Computed values

Within DFT (PBEsol), MgAu2Al [P4/mmm] is found to have a bulk resistivity at room temperature of 9.5 micro-ohm cm. trigonal Y₂LaNO₂ [No. 164] (at the lattice parameters of LaSc₂NO₂) was studied in DFT (PBEsol), where its bulk resistivity at room temperature equals 10.8 micro-ohm cm. Within DFT (PBEsol), tetragonal IrW [No. 123] is found to have a bulk resistivity at room temperature of 7.2 micro-ohm cm. Within r2SCAN meta-GGA, hexagonal InZr₄SiN₂ [No. 187] is found to have a bulk resistivity at room temperature of 34.6 micro-ohm cm.